an O vacancy in amorphous In-Ga-Zn oxide (In:Ga:Zn = 2:1:1) (mean over O sites bonded to 1 In + 1 Ga + 1 Zn) was studied in r2SCAN (remark: a learned potential made the glass; not checked against measurements), where its ΔE_site relative to the average oxygen site (charge +2) equals 0.05 eV.

Within HSE06 on r2SCAN geometries, the F-43m GaAs host with nitrogen incorporated at 3.12% of the arsenic lattice positions (6.9×10²⁰ cm⁻³) (regularly spaced neutral dopants, constrained to the pristine r2SCAN cell, no SO coupling) (remark: not checked against measurements) is found to have an electron–dopant coupling strength (RMS matrix element × cell volume, Δk = 0.96 Å⁻¹, 0.42 eV from the CB edge) of 290 eV Å³.

Within r2SCAN+rVV10//rev-vdW-DF2, CH2C(O)CHCO adsorbed on Co(0001) (remark: the same calculation in rev-vdW-DF2 missed its lab check) is found to have a formation energy taking CH₄(g), H₂O(g) and H₂(g) as reference states of 5.27 eV.

Within r2SCAN, the nitrogen-on-oxygen substitutional defect in InGaZnO₄ (amorphous, low density, 5.53 g/cm³) (n-type limit (EF at the CBM), chemical potentials set by ½N₂ and ½O₂, original first shell of the O site: Ga at 1.85 Å, Zn at 1.87 and 1.97 Å) (remark: a learned potential made the glass; not checked against measurements, and a related check on crystals missed; one site in one model; in a larger cell the conduction band may take its electrons) is found to have a charged-state formation energy (q = -1) of 4.57 eV.